DFT results

Task: estimate the rSCAN result for NbMoN2 [Pmm2] (on the lattice of WMoN2).
Answer: D(E) averaged from about 0.2 eV below to about 0.2 eV above EF 0.370 states/eV per atom